## NbW3S6Te2 (space group Cm, monoclinic), neutral vacant S site (VS) (site 4 of 6), 24-atom cell, μi = μi(pure element)
rVV10 results
energy of formation: 3.7 eV

## VBiO3(100) surface (space group Pnma, orthorhombic), film thickness 8.4 Å
HSE12 results
largest local spin magnetic moment μ_spin: 1.673 Bohr magnetons

## PdNi3 (space group R-3m, rhombohedral)
r²SCAN results
mean atomic volume: 12 Å3/atom

## Zr2Al3 (space group Fdd2, orthorhombic)
GGA-PBEsol results
DOS within ~0.2 eV of EF: 0.570 states/eV per atom

## CrAu8Ag2(001) surface (space group P-1, triclinic), film thickness 7.6 Å
r²SCAN results
remark: not the ground state
DOS within ~0.2 eV of EF: 0.324 states/eV per atom
spin polarization P close to the Fermi level: 5.25 %
largest local spin magnetic moment μ_spin: 3.917 Bohr magnetons

## Ni3Sb2As2(010) surface (space group P2_1/c, monoclinic), film thickness 9.5 Å
BLYP results
DOS within ~0.2 eV of EF: 0.583 states/eV per atom

## In3Se2S2 (space group R3m, rhombohedral), substitutional P on the S site (PS) (site 1 of 2), 1 in every 8 substituted
DFT-LDA results
ΔE_sub: 0.7 eV

## KRhTe2 (space group R-3m, rhombohedral), neutral Te-on-Rh antisite (TeRh), 28-atom cell, μi = μi(pure element)
SevenNet-l3i5 (machine-learned potential) results
energy of formation: 1.0 eV

## MgZr2Pt2 (space group P4/mbm, tetragonal), neutral vacant Mg site (VMg), 30-atom supercell
HSE results
DOS within ~0.4 eV of EF: 0.520 states/eV per atom

## Cr4VTe8 (space group P-3m1, trigonal), substitutional Bi on the Te site (Bi_{Te}) (3-fold site), 1 in every 16 substituted
PBEsol+DMFT results
largest lasting magnetic moment of any d shell in the paramagnetic regime: 3.757 Bohr magnetons
highest instantaneous on-site magnetic moment of the d electrons: 3.937 Bohr magnetons

## In3Al3P4Sb2 (space group P1), neutral O interstitial, 24-atom cell, from the pure elements
AM05 results
remark: doubtful: it includes the strain energy of another functional's geometry
energy of formation: -1.6 eV

## Ta2NbMoCo12 (space group C2, monoclinic), neutral vacant Co site (VCo) (site 3 of 6), 32-atom cell, μi = μi(pure element)
r²SCAN results
energy of formation: 1.9 eV

## HfZr3Se8 (space group R-3m, rhombohedral), 2D slab, 2-layer
r²SCAN+D3(BJ) results
EA: 5.2 eV

## Al4GaN3As2 (space group P1, triclinic)
DFT-LDA results
remark: doubtful: it includes the strain energy of another functional's geometry
alloy formation enthalpy from the C2 parent compounds Ga5N3As2 and Al5N3As2: 20.06 meV atom⁻¹

## Sr2MgBi2(110) surface (space group Cmc2_1, orthorhombic), film thickness 4.7 Å
r²SCAN+D3(BJ)-ATM results
surface formation energy: 0.7 J/m2

## Ca3GeN3 (space group R-3, rhombohedral), neutral vacant N site (VN), 28-atom supercell
HSE results
maximum host-atom displacement: 0.315 angstrom

## Ba6PdN (space group C2/m), Pb substituting for Pd, 16.7% Pb
r²SCAN results
DOS within ~0.4 eV of EF: 0.973 states/eV per atom

## Zr2Ge, (100) surface slab, around 8 Å in thickness
GGA-PBEsol results
electron work function: 3.6 eV

## RuFeIr6 (space group P4/mmm, tetragonal), substitutional Ni on the Fe site (NiFe), 1 in every 4 substituted
r²SCAN results
remark: doubtful
DOS within ~0.4 eV of EF: 0.843 states/eV per atom
spin polarization P close to the Fermi level: 0.06 %
total magnetic moment per cell: 5.967 Bohr magnetons
largest local spin magnetic moment μ_spin: 3.357 Bohr magnetons

## TaCo2 (space group Fd-3m, cubic), substitutional Mn on the Ta site (MnTa), 12.5% Mn-doped
r²SCAN results
DOS within ~0.4 eV of EF: 0.981 states/eV per atom
spin polarization P close to the Fermi level: -6.32 %
total magnetic moment per cell: 27.32 Bohr magnetons
largest local spin magnetic moment μ_spin: 3.634 Bohr magnetons

## CaMgIn (space group P31m), neutral Mg vacancy, 27-atom cell
r²SCAN results
mean outward displacement of first-shell atoms from the defect site: -0.003 angstrom
maximum host-atom displacement: 0.201 angstrom

## LaTa2Fe3 (space group P4/mmm)
PBEsol+DMFT results
largest lasting magnetic moment of any d shell in the paramagnetic regime: 0.391 Bohr magnetons
highest instantaneous on-site magnetic moment of the d electrons: 1.757 Bohr magnetons
quasiparticle mass enhancement 1/Z: 1.466

## Cu2HgSiTe3S (space group Cm, monoclinic)
HSE results
mass per unit volume: 6.180 g/cm³
average nearest-neighbor distance: 2.412 angstrom
a: 8.459 angstrom
b lattice parameter: 8.524 angstrom
lattice constant c: 7.072 angstrom
lattice angle β of the conventional cell: 125.7 °

## Ta7W5 (space group Cmmm, orthorhombic)
BLYP results
DOS within ~0.4 eV of EF: 0.819 states/eV per atom